According to r2SCAN on HSE06 geometries, the germanium-oxygen pair (Ge_Si–O_i) in alpha-quartz SiO2 in No. 154 (charge +2, spin 1, about C1 symmetry, nucleus: O with 1 O at 1.22 Å, part of the defect and with the most spin) (remark: in a test radical the isotropic part was over 25% off the all-electron value) has an isotropic part of the ¹⁷O hyperfine tensor of -60.1 MHz and a ¹⁷O anisotropic hfi parameter (A∥ − a)/2 of 54.4 MHz.